DFT results

Task: estimate the B2GP-PLYP-D3(BJ)//ωB97X-D3(BJ) result for the gas-phase dissociative electron attachment e⁻ + GeH2I2 → GeHI2⁻ + H (remark: not checked against measurements).
Answer: thermodynamic threshold energy at 0 K -0.01 eV